Computed values

Crystal, Case, Theory, Remark, "log10 of the site-normalized net reaction rate in s⁻¹ at 150 °C, with competing channels neglected", "log10 of the site-normalized net reaction rate in s⁻¹ at 250 °C, with competing channels neglected", "log10 of the site-normalized net reaction rate in s⁻¹ at 350 °C, with competing channels neglected"
amorphous SiO2 with 4.1 OH/nm², "reaction O-H* + Ru(EtCp)(dmpd) → O-Ru(EtCp)* + Hdmpd (Ru(EtCp)(dmpd) = (2,4-dimethylpentadienyl)(ethylcyclopentadienyl)ruthenium) at a full inhibitor layer of trimethoxy(propyl)silane (bound by Si(nPr)(OMe)3 + H* → SiC5H13O2* + CH4O; 2.8 per nm²), 1.45 nm² slab cell, gas phase at 10 Pa", transition-state theory on HSE06-D3(BJ)//r2SCAN+rVV10, "not checked against measurements; from a constrained structure, not a true saddle; one patch of a glass that a learned potential made; the final products' energy is unknown; the slab has a lower form; with estimated vibrations", -46.1, -37.6, -31.8